SevenNet-l3i5 (machine-learned potential) run on trigonal MnCo3Al2 (P-3m1) finished: heat of formation = -0.48 eV atom⁻¹
LDA run on CdInN (P4/nmm) (remark: doubtful: it includes the strain energy of another functional's geometry) finished: heat of formation = 0.35 eV atom⁻¹
MACE-MPA-0 (machine-learned potential) run on orthorhombic ordered K0.5Na2.5As (Immm) finished: heat of formation = -0.36 eV atom⁻¹
HSE06 run on orthorhombic ordered SnSe0.5Te0.5 (Pmn21) (remark: doubtful: it includes the strain energy of another functional's geometry) finished: heat of formation = -0.34 eV atom⁻¹
r²SCAN run on orthorhombic PdAg2Te (Cmcm) finished: heat of formation = -0.10 eV atom⁻¹
LDA run on hexagonal CaZnSSe (P63mc) (remark: doubtful: it includes the strain energy of another functional's geometry) finished: heat of formation = -1.24 eV atom⁻¹
PBEsol run on cubic LiLuNiGe (F-43m) finished: heat of formation = -0.58 eV atom⁻¹
HSE06 run on Li2MgSiS4 (I-4) finished: heat of formation = -1.27 eV atom⁻¹
r2SCAN+D3(BJ)-ATM+SOC run on TaW4 (I4/m) (remark: doubtful: it includes the strain energy of another functional's geometry) finished: heat of formation = -0.08 eV atom⁻¹
r²SCAN run on orthorhombic ordered Cd0.6Hg0.4Se (Imm2) finished: heat of formation = -0.54 eV atom⁻¹
PBEsol run on tetragonal EuAu3Ga (I4mm) finished: heat of formation = -0.56 eV atom⁻¹
LDA run on trigonal TiVS2 (P-31m) (remark: doubtful: it includes the strain energy of another functional's geometry) finished: heat of formation = -1.42 eV atom⁻¹
AM05 run on tetragonal V3Ir2 (P4/mmm) (remark: doubtful: it includes the strain energy of another functional's geometry) finished: heat of formation = -0.39 eV atom⁻¹
SevenNet-0 (machine-learned potential) run on rhombohedral Pb7S3Se3Te (R3m) finished: heat of formation = -0.54 eV atom⁻¹
WC run on rhombohedral ordered Hg0.4Cd0.6Se0.6Te0.4 (R3m) (remark: doubtful: it includes the strain energy of another functional's geometry) finished: heat of formation = -0.30 eV atom⁻¹
BEEF-vdW run on rhombohedral MnIr2In4 (R-3m) (remark: not the ground state) finished: heat of formation = -0.10 eV atom⁻¹